DFT results

With ωB97M-V with measured sublimation enthalpies, we obtain for the reaction Ir(acac)3(g) + 45/4 O2(g) → Ir(s) + 9 CO2(g) + 6 CO(g) + 6 H2(g) + 9/2 H2O(g) (acac: acetylacetonate) (remark: this method missed its lab check) a reaction enthalpy at 298 K of -42.27 eV.